{"compound": "Fr₃MnCl₅", "space_group": "No. 140", "method": "hybrid DFT (HSE06)", "calculated VBM–CBM gap [eV]": 5.27}